{"formula": "β-Si₃N₄", "case": "point defect Bᵢ", "xc": "DFT (r2SCAN)", "remark": "the spin is unsure; a lower state may be missing; the guest may have taken a host atom's site", "number of unpaired electrons per defect of charge -3": 0.0}
{"formula": "ordered ZnSe₀.₂₅S₀.₇₅", "sg": "P4̄3m, no. 215", "case": "point defect C_S, chemically ordered alloy", "xc": "DFT (r2SCAN)", "remark": "the spin is unsure", "number of unpaired electrons per defect of charge +3": 1, "number of unpaired electrons per defect of charge 0": 2, "number of unpaired electrons per defect of charge -1": 1, "number of unpaired electrons per defect of charge -2": 0.0, "local magnetic moment on the C atom in charge state +3, within its PAW sphere [μ_B]": 0.41, "local magnetic moment on the C atom in charge state 0, within its PAW sphere [μ_B]": 0.63}
{"formula": "Si2CN4", "sg": "Aea2", "case": "Pt on Si's site", "xc": "DFT (r2SCAN)", "remark": "the spin is unsure", "number of unpaired electrons per defect of charge -4": 0.0, "local magnetic moment on the Pt atom in charge state +1, within its PAW sphere [μ_B]": 0.30, "local magnetic moment on the Pt atom in charge state -1, within its PAW sphere [μ_B]": 0.52, "local magnetic moment on the Pt atom in charge state -2, within its PAW sphere [μ_B]": 1.12, "local magnetic moment on the Pt atom in charge state -3, within its PAW sphere [μ_B]": 0.59}
{"formula": "BiSbTe₃", "sg": "P2/m, no. 10", "case": "point defect Crᵢ, chemically ordered alloy", "xc": "r2SCAN+rVV10", "remark": "a lower state may be missing", "number of unpaired electrons per defect of charge +2": 4, "number of unpaired electrons per defect of charge +1": 5, "local magnetic moment on the Cr atom in charge state +2, within its PAW sphere [μ_B]": 3.44, "local magnetic moment on the Cr atom in charge state +1, within its PAW sphere [μ_B]": 3.64}
{"formula": "ordered Ga₀.₇₅Al₀.₂₅P", "sg": "P4̄3m, no. 215", "case": "point defect Zr_Ga, chemically ordered alloy", "xc": "DFT (r2SCAN)", "remark": "the spin is unsure", "number of unpaired electrons per defect of charge +1": 0.0, "number of unpaired electrons per defect of charge 0": 1, "number of unpaired electrons per defect of charge -1": 2, "local magnetic moment on the Zr atom in charge state 0, within its PAW sphere [μ_B]": 0.51, "local magnetic moment on the Zr atom in charge state -1, within its PAW sphere [μ_B]": 0.86}
{"formula": "luzonite-type Ga₀.₇₅Al₀.₂₅As", "case": "point defect Ti_Al, chemically ordered alloy", "xc": "DFT (r2SCAN)", "remark": "the spin is unsure", "number of unpaired electrons per defect of charge +1": 0.0, "number of unpaired electrons per defect of charge 0": 1, "number of unpaired electrons per defect of charge -1": 2, "local magnetic moment on the Ti atom in charge state 0, within its PAW sphere [μ_B]": 0.86, "local magnetic moment on the Ti atom in charge state -1, within its PAW sphere [μ_B]": 1.44}
{"formula": "MgZn7Se8", "sg": "F-43m", "case": "Pt on Zn's site, an ordered alloy, on the 4b site with 4 Se neighbours at a mean 2.47 Å", "xc": "DFT (r2SCAN)", "remark": "the spin is unsure", "number of unpaired electrons per defect of charge 0": 2, "number of unpaired electrons per defect of charge -1": 1, "number of unpaired electrons per defect of charge -2": 0.0, "local magnetic moment on the Pt atom in charge state 0, within its PAW sphere [μ_B]": 0.95, "local magnetic moment on the Pt atom in charge state -1, within its PAW sphere [μ_B]": 0.57}
{"formula": "CdI2-type HfS₂", "case": "point defect Auᵢ", "xc": "r2SCAN+rVV10", "remark": "the spin is unsure; a lower state may be missing", "number of unpaired electrons per defect of charge +3": 0.0, "number of unpaired electrons per defect of charge +2": 1, "number of unpaired electrons per defect of charge +1": 0.0, "local magnetic moment on the Au atom in charge state +2, within its PAW sphere [μ_B]": 0.26}
{"formula": "zinc-blende GaP", "sg": "F-43m", "case": "Nb on Ga's site", "xc": "DFT (r2SCAN)", "remark": "the spin is unsure", "number of unpaired electrons per defect of charge +2": 0.0, "number of unpaired electrons per defect of charge +1": 1, "number of unpaired electrons per defect of charge 0": 2, "local magnetic moment on the Nb atom in charge state +1, within its PAW sphere [μ_B]": 0.68, "local magnetic moment on the Nb atom in charge state 0, within its PAW sphere [μ_B]": 1.24}
{"formula": "GaAl3P4", "sg": "P-43m", "case": "O on P's site, an ordered alloy", "xc": "DFT (r2SCAN)", "number of unpaired electrons per defect of charge +1": 0.0, "number of unpaired electrons per defect of charge 0": 1, "number of unpaired electrons per defect of charge -1": 0.0}
{"formula": "As₂Se₃", "sg": "C2/m, no. 12", "case": "point defect Pd_As, Wyckoff letter i, multiplicity 4, bonded to 3 Se, mean bond length 2.47 Å", "xc": "r2SCAN+rVV10", "remark": "the spin is unsure", "number of unpaired electrons per defect of charge +1": 0.0, "number of unpaired electrons per defect of charge -1": 0.0, "number of unpaired electrons per defect of charge -2": 1, "number of unpaired electrons per defect of charge -3": 0.0}
{"formula": "wurtzite ZnO", "case": "point defect Ru_Zn", "xc": "DFT (r2SCAN)", "remark": "the spin is unsure", "number of unpaired electrons per defect of charge +3": 1, "number of unpaired electrons per defect of charge +2": 0.0}
{"formula": "rhombohedral Bi₂Se₃", "case": "point defect Sn_Se, 6c Wyckoff site, 3 Bi neighbors, mean distance 2.85 Å", "xc": "r2SCAN+rVV10", "number of unpaired electrons per defect of charge +4": 0.0, "number of unpaired electrons per defect of charge +3": 1, "number of unpaired electrons per defect of charge 0": 0.0, "number of unpaired electrons per defect of charge -1": 1}
{"formula": "Al₇BN₈", "sg": "Cm, no. 8", "case": "point defect C_N, chemically ordered alloy, host site 2a with 1 B/3 Al coordination, d_avg = 1.83 Å", "xc": "DFT (r2SCAN)", "number of unpaired electrons per defect of charge +5": 0.0}
{"formula": "ZrSiO₄", "sg": "I4₁/amd, no. 141", "case": "point defect Mnᵢ", "xc": "DFT (r2SCAN)", "remark": "a lower state may be missing", "number of unpaired electrons per defect of charge +4": 3, "number of unpaired electrons per defect of charge +3": 4, "number of unpaired electrons per defect of charge +2": 5, "number of unpaired electrons per defect of charge +1": 4, "number of unpaired electrons per defect of charge 0": 3, "number of unpaired electrons per defect of charge -3": 0.0}
{"formula": "alpha-As2Te3", "sg": "C2/m", "case": "Pd on As's site, on the 4i site with 6 Te neighbours at a mean 2.87 Å", "xc": "r2SCAN+rVV10", "remark": "the spin is unsure", "number of unpaired electrons per defect of charge +1": 0.0, "number of unpaired electrons per defect of charge 0": 1, "local magnetic moment on the Pd atom in charge state 0, within its PAW sphere [μ_B]": 0.23}
{"formula": "Ga7AlAs8", "sg": "F-43m", "case": "interstitial Mo, an ordered alloy", "xc": "DFT (r2SCAN)", "remark": "the spin is unsure; a lower state may be missing", "number of unpaired electrons per defect of charge +2": 2, "number of unpaired electrons per defect of charge +1": 1, "number of unpaired electrons per defect of charge 0": 0.0, "local magnetic moment on the Mo atom in charge state +2, within its PAW sphere [μ_B]": 1.42, "local magnetic moment on the Mo atom in charge state +1, within its PAW sphere [μ_B]": 0.70}
{"formula": "cubic SrTiO₃", "sg": "Pm3̄m, no. 221", "case": "point defect Moᵢ", "xc": "DFT (r2SCAN)", "remark": "the spin is unsure; a lower state may be missing", "number of unpaired electrons per defect of charge +4": 2}
{"formula": "ferroelectric LiTaO₃", "sg": "R3c, no. 161", "case": "point defect Cd_Li", "xc": "DFT (r2SCAN)", "number of unpaired electrons per defect of charge +1": 0.0, "number of unpaired electrons per defect of charge 0": 1}
{"formula": "ordered In₀.₅Al₀.₅P", "sg": "P4̄m2, no. 115", "case": "point defect Ca_Al", "xc": "DFT (r2SCAN)", "number of unpaired electrons per defect of charge 0": 1, "number of unpaired electrons per defect of charge -1": 0.0}
{"formula": "orthorhombic Sb₂S₃", "case": "point defect Ruᵢ", "xc": "r2SCAN+rVV10", "remark": "the spin is unsure; a lower state may be missing", "number of unpaired electrons per defect of charge +6": 0.0, "number of unpaired electrons per defect of charge +3": 1, "number of unpaired electrons per defect of charge +2": 0.0, "number of unpaired electrons per defect of charge -2": 0.0, "number of unpaired electrons per defect of charge -4": 0.0, "local magnetic moment on the Ru atom in charge state +3, within its PAW sphere [μ_B]": 0.67}
{"formula": "α-Sb₂Te₃", "case": "point defect Wᵢ", "xc": "r2SCAN+rVV10", "remark": "the spin is unsure; a lower state may be missing", "number of unpaired electrons per defect of charge 0": 0.0}
{"formula": "ordered inverse spinel Zn₂SnO₄", "sg": "P4₁22, no. 91", "case": "point defect Coᵢ", "xc": "DFT (r2SCAN)", "remark": "a lower state may be missing; the guest may have taken a host atom's site", "number of unpaired electrons per defect of charge +4": 1, "number of unpaired electrons per defect of charge +3": 0.0, "number of unpaired electrons per defect of charge +2": 3, "local magnetic moment on the Co atom in charge state +4, within its PAW sphere [μ_B]": 0.80, "local magnetic moment on the Co atom in charge state +2, within its PAW sphere [μ_B]": 2.67}
{"formula": "ordered Mg₀.₅Zn₀.₅O", "sg": "Pmc2₁, no. 26", "case": "point defect Moᵢ, chemically ordered alloy", "xc": "DFT (r2SCAN)", "remark": "the spin is unsure; a lower state may be missing; the guest may have taken a host atom's site", "number of unpaired electrons per defect of charge +4": 2}